When Sr₂TaSnO₆ in Fm3̄m, No. 225 is calculated with MACE-MPA-0 (machine-learned potential), the volume is 13.7 Å³/atom.
When ScZnAlO4 in R3m (+2% biaxial strain in the (0001) plane) is calculated with rigid-ion Morse (force field), the volume is 10.9 Å³/atom.
When Dy2Hf2O7 in Fd-3m (+1% uniaxial strain along [110]) is calculated with PBEsol, the volume is 12.8 Å³/atom.
When MnInAl in Fmmm is calculated with PET-OMat-S (machine-learned potential), the volume is 18.4 Å³/atom.
We ran optB86b-vdW on WReS₂Te₂ in P3m1, No. 156 and found that its volume is 21.3 Å³/atom.
When WMo₂ in P3̄m1, No. 164 is calculated with AM05, the volume is 15.5 Å³/atom.
When CuNi in P6̄m2, No. 187 (at a pressure of 7.5 GPa) is calculated with EAM (force field), the volume is 11.0 Å³/atom.
When CuPt-ordered GaP₀.₅As₀.₅ is calculated with GFN1-xTB (tight binding), the volume is 23.2 Å³/atom.